Calculations on a Zn atom (neighbours O at 1.90, 1.91 and 1.98 Å; H at 1.70 Å; nearest metal Ga at 2.94 Å; 1.7 Å from the defect) at an O vacancy holding one H (charge -1; as H on metal; the missing O was bonded to 1 In, 1 Ga and 1 Zn; nearest metals Zn at 2.0 Å, In at 2.1 Å, Ga at 2.2 Å, Ga at 2.6 Å and Ga at 2.9 Å) in amorphous InGaZnO4 with HSE06 on r²SCAN geometries (remark: such values missed their lab check; a learned potential made the glass; it may ionize in a larger cell; metals trap two of the electrons, and in HSE06 such forms are almost never as stable as charge +1; the sign means little, as η is near 1) yield an electric quadrupole interaction constant C_Q(⁶⁷Zn) of 16.0 MHz and an EFG asymmetry parameter η of 0.97.